Compound, Symmetry, Method, Result, expt.
CrLi2O3, C2/c, r2SCAN+U, theoretical density 3.19 g/cm^3; energy above the convex hull of competing phases 3 meV/atom, -
TcSi, P-6m2, DFT-r2SCAN, theoretical density 7.49 g/cm^3; cohesive energy per atom 5.96 eV/atom; Fermi-level density of states 0.283 per eV per atom, TcSi (P213): density = 7.848 g/cm³ (X-ray)
PdBe2Se3, P42/mmc, DFT-r2SCAN, theoretical density 5.35 g/cm^3; energy above the convex hull of competing phases 28 meV/atom; cohesive energy per atom 3.94 eV/atom, -
MgTl2Te2, Ibam, r2SCAN+rVV10, theoretical density 6.65 g/cm^3; energy above the convex hull of competing phases 49 meV/atom; cohesive energy per atom 2.87 eV/atom, -
Al4CrSi2, Cmcm, DFT-r2SCAN, theoretical density 3.49 g/cm^3; energy above the convex hull of competing phases 187 meV/atom; cohesive energy per atom 3.81 eV/atom; Fermi-level density of states 0.44 per eV per atom, -
Bi2O3, Pnma, r2SCAN+rVV10, theoretical density 8.90 g/cm^3; cohesive energy per atom 4.03 eV/atom, "Bi2O3 (P21/c): density = 9.33 g/cm³ (296.45 K), cohesive energy = 3.61 eV per atom (heats of formation)"
V6HfLi2N9, P6322, DFT-r2SCAN, theoretical density 6.58 g/cm^3; energy above the convex hull of competing phases 49 meV/atom; cohesive energy per atom 5.75 eV/atom; Fermi-level density of states 0.27 per eV per atom, -
Pt2MgBaO6, Pnma, DFT-r2SCAN, theoretical density 8.42 g/cm^3; energy above the convex hull of competing phases 103 meV/atom; cohesive energy per atom 4.80 eV/atom, -
InNaSb4, F222, r2SCAN+rVV10, theoretical density 5.07 g/cm^3; energy above the convex hull of competing phases 38 meV/atom; cohesive energy per atom 2.67 eV/atom, -
Sc3Ge2SbTe8, Cm, r2SCAN+rVV10, theoretical density 5.67 g/cm^3; energy above the convex hull of competing phases 72 meV/atom; cohesive energy per atom 3.84 eV/atom, -
Ni3Cd2O8, C2/m, r2SCAN+U+rVV10, theoretical density 6.35 g/cm^3; energy above the convex hull of competing phases 42 meV/atom, -
Th11Cr3Lu6O40, P-42m, DFT-r2SCAN, theoretical density 8.81 g/cm^3; energy above the convex hull of competing phases 5 meV/atom; cohesive energy per atom 7.23 eV/atom, -
InTi2N, P63/mmc, DFT-r2SCAN, theoretical density 6.52 g/cm^3; energy above the convex hull of competing phases -52 meV/atom; cohesive energy per atom 5.34 eV/atom; Fermi-level density of states 0.55 per eV per atom, density = 6.54 g/cm³ (theoretical density from lattice parameters)
Au3PdH, R-3m, DFT-r2SCAN, theoretical density 16.22 g/cm^3; energy above the convex hull of competing phases 32 meV/atom; Fermi-level density of states 0.25 per eV per atom, -
Ag3Pd2Hf, P4/mmm, DFT-r2SCAN, theoretical density 11.79 g/cm^3; cohesive energy per atom 4.21 eV/atom; Fermi-level density of states 0.323 per eV per atom, -
HfCs2Ge2O6, R-3m, r2SCAN+rVV10, theoretical density 6.38 g/cm^3; energy above the convex hull of competing phases 11 meV/atom; cohesive energy per atom 5.43 eV/atom, -